Simulation summary

With transition-state theory on rev-vdW-DF2//r2SCAN+rVV10, we obtain for the reaction HfCp2Cl2 → C10H9Cl2Hf* + H* (by C-H scission; HfCp2Cl2 = dichlorobis(cyclopentadienyl)hafnium) at a full inhibitor layer of acetylacetone (enol) (bound by Hacac → C5H7O2* + ½ H2; 2.7 per nm²) on bare (110) face of tungsten (A = 1.48 nm², P = 10 Pa) (remark: not checked against measurements; assumes that the H is carried off; with estimated vibrations) a log10 of the site-normalized net reaction rate in s⁻¹ at 150 °C, with competing channels neglected of -29.9, a log10 of the site-normalized net reaction rate in s⁻¹ at 250 °C, with competing channels neglected of -24.6 and a log10 of the site-normalized net reaction rate in s⁻¹ at 350 °C, with competing channels neglected of -20.9.